Q: What does binary-encounter-Bethe (BEB) theory on Hartree-Fock orbitals with an ωB97M-V threshold give for gaseous MoO2(NMe2)2 (name: bis(dimethylamido)dioxomolybdenum) (remark: not checked against measurements; Hartree-Fock's electronic state may differ from DFT's)?
A: The Maxwellian electron-impact ionization rate coefficient at Te = 2 eV is 4.5e-16 m³/s, the Maxwellian electron-impact ionization rate coefficient at Te = 3 eV is 3.3e-15 m³/s, the Maxwellian electron-impact ionization rate coefficient at Te = 5 eV is 2.2e-14 m³/s and the Maxwellian electron-impact ionization rate coefficient at Te = 10 eV is 1.3e-13 m³/s.

Q: What does LAK on r²SCAN geometries give for an O atom (bonded to 2 Ga and 1 Zn; 2.94 Å from the defect) at an O vacancy (charge 0; the missing O was bonded to 2 In and 1 Ga; nearest metals In at 1.9 Å, In at 1.9 Å, Ga at 3.0 Å, In at 3.1 Å and Ga at 3.5 Å) in non-crystalline InGaZnO4 (remark: such values missed their lab check; a learned potential made the glass; the sign means little, as η is near 1)?
A: The C_Q (e²qQ/h) of ¹⁷O is 2.82 MHz.

Q: What does HSE06 on r²SCAN+rVV10 geometries give for a free-standing (010) film of 6 cation layers cut from monoclinic (P21/c) HfO2 (at -1.5% biaxial strain, bare) (remark: not checked against measurements; the k-mesh can miss a band edge)?
A: The depth of the bulk conduction band minimum below the mean vacuum level of the two faces is 3.38 eV.

Q: What does PBEsol ΔSCF on r²SCAN+rVV10 geometries give for an N atom (bonded to 2 C and Hf; one of 2 alike) of intact adsorbed HfCp(NMe2)3 on (2×2)-O_hcp/Ru(0001) at θ_O = 0.25 (coverage 0.99 per nm²) (remark: its lab check passed, but had no case like this; the hole is probably overscreened in this small cell)?
A: The N 1s binding energy (referenced to the Fermi level, calibrated to one measured line) is 397.87 eV.

Q: What does RPBE//rev-vdW-DF2 give for the surface reaction cyclo[CH2CH2CH2CH2CH2CH2](ads) → cyclo[CH2CH2CH2CH2CH2CH](ads) + H(ads) on Mo(111)?
A: The ETS − E(gas-phase reactant) is 1.09 eV.

Task: estimate the r2SCAN result for a titanium interstitial defect in 4H-SiC (space group P63mc) (in its lowest form at each charge) (remark: not checked against measurements).
Answer: charge-state transition level (2+/+) referenced to the VBM 1.44 eV, pressure coefficient of the (+2/+1) charge transition level with respect to the valence band edge -1 meV/GPa and pressure coefficient of EC − ε(+2/+1) 3 meV/GPa

Q: What does r²SCAN+rVV10 give for MoO2Br2 adsorbed on clean TiN(100) (1.16 nm² cell)?
A: The shortest O–Ti distance between the molecule and the surface (O in the molecule, Ti in the surface) is 1.90 Å, the shortest Mo–N distance between the molecule and the surface (Mo in the molecule, N in the surface) is 2.03 Å, the shortest Br–Ti distance between the molecule and the surface (Br in the molecule, Ti in the surface) is 2.62 Å, the maximum Mo-Br bond elongation upon adsorption is 12 % and the net Bader charge on the adsorbed molecule is -1.55 e.

Q: What does HSE06 give for a Si dangling bond (backed by two Ge and one O) with added SH near the interface of HfO2/SiO2 on Si0.75Ge0.25(001) strained to Si (0.4 Å into the Si0.75Ge0.25 from interface 4, the lower (001) face of Si0.75Ge0.25 against SiO2) (remark: one site in one model; the site was built around H, so may be tight; a lower structure may be missing; not checked against measurements)?
A: The SH binding energy (positive = bound) vs. the free radical, charge state 0 before and after is 3.46 eV, the binding energy (positive if bound) relative to a free SH radical (Fermi level at the VBM of Si0.75Ge0.25) is 3.46 eV, the binding energy (positive if bound) relative to a free SH radical (Fermi level at mid-gap of Si0.75Ge0.25) is 3.46 eV and the binding energy (positive if bound) relative to a free SH radical (Fermi level at the CBM of Si0.75Ge0.25) is 3.24 eV.

Q: What does LAK on r²SCAN geometries give for an In atom (bonded to 6 O; 3.02 Å from the defect) at interstitial H (charge -1; as H on metal; nearest metals In at 1.8 Å, In at 2.2 Å, In at 2.5 Å, In at 3.0 Å and In at 3.2 Å) in amorphous In-Ga oxide (In:Ga = 2:1) (remark: such values missed their lab check, which had only other elements; a learned potential made the glass; usually not the lowest form at this charge; includes a lasting rearrangement of the glass)?
A: The ¹¹⁵In nuclear quadrupole coupling constant (C_Q) is 135 MHz.

Q: What does CCSD(T)//ωB97X-D3(BJ) give for the gas-phase dissociative ionization e⁻ + SiMe2(OMe)2 → SiMe2(OMe) + OCH3⁺ (rearranged) + 2 e⁻ (remark: not checked against measurements)?
A: The Eth (thermochemical, 0 K) is 12.42 eV.

Task: estimate the RPBE//rev-vdW-DF2 result for CH3C(CH)O adsorbed on Si-terminated CoSi2(111) (remark: the same calculation in rev-vdW-DF2 missed its lab check).
Answer: E_f [CH4(g)/H2O(g)/H2(g) reference] 3.33 eV

Q: What does PBEsol on r²SCAN+rVV10 geometries give for a polar o-phase (Pca21) ZrO2 (011) film with 8 layers of metal ions and vacuum on both sides (polar axis c, with 1 × (Cl⁻ added on the positive face and H⁺ added on the negative face) per 38 Å² cell) (remark: not checked against measurements; rough, as the bare film leaves this phase)?
A: The reaction energy relative to the bare film per pair of charges added to the surfaces, with uptake of HCl (negative if favorable) is -1.001 eV.

Task: estimate the RPBE//r²SCAN+rVV10 result for the previously adsorbate-free (110) face of rutile-structure TiO2 loaded with 7.8 HCl per square nanometer (1.15 nm² cell) (remark: a rebuilt layer, which a real surface needn't reach; sensitive to the slab's thickness).
Answer: vacuum level offset between the modified and unmodified surfaces (modified minus unmodified), referenced to the bulk-like region of the slab 1.37 eV

Task: estimate the transition-state theory on r²SCAN+rVV10 result for the reaction OH* + Hthd → thd* + H2O (Hthd = 2,2,6,6-tetramethyl-3,5-heptanedione (enol)) on amorphous SiO2 with 4.1 OH per nm² (1.45 nm² cell, gas at 10 Pa) (remark: not checked against measurements; one patch of a glass that a learned potential made; the slab has a lower form).
Answer: Arrhenius desorption energy E_des of the gaseous product, T = 250 °C 0.33 eV, log₁₀ of the Arrhenius prefactor for desorption of the gaseous reaction product, in s⁻¹, at 250 °C 15.6 and log10 of the rate coefficient for desorption of the gaseous product in s⁻¹ at 250 °C 12.4

Q: What does PBE0-D3(BJ)//ωB97X-D3(BJ) give for the gas-phase dissociative ionization e⁻ + Sn(NCO)4 → Sn(NCO)3⁺ + NCO + 2 e⁻ (remark: not checked against measurements)?
A: The Eth (thermochemical, 0 K) is 12.06 eV.

Task: estimate the harmonic transition-state theory on r²SCAN+rVV10//rev-vdW-DF2 result for the reaction Ti(N(CH3)2)2Cl* → Ti(N(CH3)2)Cl* + N(CH3)2* on Al-terminated γ-TiAl(110) (remark: the same calculation in rev-vdW-DF2 missed its lab check on barriers; the energy of spin polarization is rev-vdW-DF2's; the slab's lower magnetic state isn't used).
Answer: log10 of the rate constant of the forward reaction in s⁻¹ at 200 °C 2.6, log10 of the rate constant of the forward reaction in s⁻¹ at 300 °C 4.3, log10 of the rate constant of the forward reaction in s⁻¹ at 400 °C 5.5 and 300 °C reverse rate constant per site at unit coverages, log10(k/s⁻¹) 6.4